Computed values

According to DFT-r2SCAN, a (130) slab of orthorhombic Sc₇GeS₅ (space group Cmcm, no. 63) (top layer ScGe, then 2 Sc and 2 S) has a mean of the two principal surface stresses (tension positive) of 1.5 N/m.
According to DFT-r2SCAN, a (100) slab of B19 Mg₀.₅Cd₀.₅ (top layer MgCd, then MgCd) has a mean of the two principal surface stresses (tension positive) of 2.0 N/m.
At the DFT-r2SCAN level, a (0001) slab of NiAs-type TiSb (space group P6₃/mmc, no. 194) (top layer half a plane of Sb, then Ti) shows a mean of the two principal surface stresses (tension positive) of 0.9 N/m.
According to DFT-r2SCAN, a (0001) slab of AlB2-type ErSi₂ (top layer half a plane of Si, then Er) has a mean of the two principal surface stresses (tension positive) of 1.8 N/m.